Computed values

At the DFT-r2SCAN level, Ta4C3 in R3m, No. 160 shows an equilibrium crystal shape (ECS) elongation of 1.05, an equilibrium morphology flatness of 1, a relative area of the most exposed facet family in the Wulff construction of 35.9 %, an average surface energy of the equilibrium crystal shape of 2.74 J/m^2, a formation energy E_f of 5 nm NPs of -0.387 eV per atom and a sphericity Ψ of the equilibrium particle shape of 0.94. At the DFT-r2SCAN level, the (100) facet of V3W4Mo4 in C2/m, No. 12 shows a surface energy per unit area of 3.27 J/m^2. At the DFT-HSE06 level, LaSbOTe2 in P4/nmm, No. 129 shows a calculated smallest direct band-gap energy E_g,dir of 0.06 eV and a calculated E_g^SOC of 0.00 eV. According to r²SCAN+rVV10, La6Ir3Sn in P21/m, No. 11 has a total magnetic moment per atom of 0.00 μB/atom. At the DFT-HSE06 level, Ni16Ti7SbO32 in P-43m, No. 215 (remark: the magnetic order is undecided) shows a maximum local magnetic moment of 1.71 Bohr magnetons, a μ_0M of 0.62 T and an energetic preference for ferromagnetism over the lowest-lying alternative ordering of 1 meV per magnetic atom. According to r²SCAN+rVV10, the (110) facet of Zr4Cd2N in Fd-3m, No. 227 has a surface energy per unit area of 1.84 J/m^2. According to RPA, on RPBE's structures, the (001) facet of Pd3AuPb2Bi2 in Cm, No. 8 has a RPA adsorption energy of H of -0.01 eV, a RPA adsorption energy of CO of -0.50 eV and an E_ads(H) − E_ads(CO) (RPA) of 0.49 eV. According to r²SCAN+rVV10, the (112) facet of Ba2MgAl7 in P-4m2, No. 115 has a work function Φ of 3.57 eV.